Calculations on As on Si's site next to Cl on C's site in 4H-SiC (P63mc) (4H polytype, charge +1, Cs symmetry) with HSE06 at r2SCAN's lattice yield a mean distance from Cl to 2 Si neighbours (for the defect's Cl) of 2.205 Å.